Calculated properties

Hg₄Se₃S [Amm2, orthorhombic], under 4 GPa
functional: Stillinger-Weber (force field)
volume: 27.4 Å³/atom

LiZnAs [P4/nmm, tetragonal]
functional: PET-MAD-S 1.6 (machine-learned potential)
remark: without LO-TO splitting
top optical phonon: 335 cm-1

CaBeSi [F4̄3m, cubic]
functional: PET-MAD-S 1.6+D3(BJ) (machine-learned potential)
remark: doubtful: the cell is unstable against strain in DFT
elastic constant C11: 123.1 GPa
elastic constant C12: 22.83 GPa
elastic constant C44: -6.95 GPa

Ba3LaO4 [C2/m], -3% biaxial strain in the (001) plane
functional: r²SCAN
density of states within about 0.2 eV of the Fermi level: 0.222 states/eV per atom
energy relative to the unstrained cell: 18.89 meV/atom
mean in-plane stress, positive in tension: -5.315 GPa

TaCoGe [P4/nmm, tetragonal], +1.5% axial strain in the [001] direction
functional: SevenNet-l3i5 (machine-learned potential)
energy relative to the unstrained cell: 1.612 meV/atom
uniaxial stress, positive in tension: 2.449 GPa

MgCu₄Zn₂Ga [P4/mmm, tetragonal]
functional: MACE-MPA-0 (machine-learned potential)
remark: without LO-TO splitting
top optical phonon: 274 cm-1

Hf2MgN [Cmcm], on the lattice of Hf2ZnN
functional: PET-OMat-S (machine-learned potential)
lowest optical phonon at the zone centre (negative if imaginary): 93.21 cm⁻¹

InAl₄As₄P [R3m, rhombohedral]
functional: GGA-PBEsol
remark: doubtful
static permittivity: 12.3